DFT results

Task: estimate the HSE06 (partly with r2SCAN force constants) + T-matrix and Boltzmann transport result for a B dopant on a C site in 3C-SiC in F-43m (charge -1, no free-carrier scattering, 1e20 defects/cm³) (remark: the same calculation in r2SCAN missed its lab check on dopants that give free carriers; the change in the bonds probably reaches beyond the atoms calculated).
Answer: mean phonon-defect scattering rate from the mass change alone (2 THz) 0.00012 ns⁻¹, mean phonon-defect scattering rate from the mass change alone (3 THz) 0.00062 ns⁻¹, mean phonon-defect scattering rate from the mass change alone (4 THz) 0.0020 ns⁻¹, mean phonon-defect scattering rate from the mass change alone (6 THz) 0.012 ns⁻¹, mean phonon-defect scattering rate from the mass change alone (8 THz) 0.051 ns⁻¹ and mean phonon-defect scattering rate from the mass change alone (12 THz) 0.083 ns⁻¹

Q: What does r2SCAN + T-matrix and Boltzmann transport give for a Ru dopant on a Si site in zincblende GeSi in F-43m (ordered model, neutral, 1e20 defects/cm³) (remark: this method missed its lab check; the real, disordered material conducts heat much less well)?
A: The mean phonon-defect scattering rate from the mass change alone (0.5 THz) is 0.010 ns⁻¹, the mean phonon-defect scattering rate from the mass change alone (1 THz) is 0.19 ns⁻¹, the mean phonon-defect scattering rate from the mass change alone (1.5 THz) is 1.4 ns⁻¹, the mean phonon-defect scattering rate from the mass change alone (2 THz) is 9.1 ns⁻¹, the mean phonon-defect scattering rate from the mass change alone (3 THz) is 44 ns⁻¹ and the mean phonon-defect scattering rate from the mass change alone (4 THz) is 20 ns⁻¹.

Q: What does HSE06 (partly with r2SCAN force constants) + T-matrix and Boltzmann transport give for a Ti dopant on a Zn site in ZnO (zinc oxide) (charge +2, no free-carrier scattering, 1e20 defects/cm³) (remark: the same calculation in r2SCAN missed its lab check on dopants that give free carriers; the longest shear waves are probably too slow)?
A: The mean phonon-defect scattering rate from the mass change alone (0.5 THz) is 0.00077 ns⁻¹ and the mean phonon-defect scattering rate from the mass change alone (1 THz) is 0.012 ns⁻¹.

Q: What does HSE06 (partly with r2SCAN force constants) + T-matrix and Boltzmann transport give for a Sn dopant on an In site in ZnInGaO4 (zinc indium gallium oxide) in R3m (ordered model, charge +1, no free-carrier scattering, 1e20 defects/cm³) (remark: the same calculation in r2SCAN missed its lab check on dopants that give free carriers; the real, disordered material conducts heat much less well)?
A: The mean phonon-defect scattering rate from the mass change alone (0.5 THz) is 1.7e-05 ns⁻¹, the mean phonon-defect scattering rate from the mass change alone (1 THz) is 0.00027 ns⁻¹, the mean phonon-defect scattering rate from the mass change alone (1.5 THz) is 0.0016 ns⁻¹, the mean phonon-defect scattering rate from the mass change alone (2 THz) is 0.0055 ns⁻¹, the mean phonon-defect scattering rate from the mass change alone (3 THz) is 0.66 ns⁻¹ and the mean phonon-defect scattering rate from the mass change alone (4 THz) is 0.14 ns⁻¹.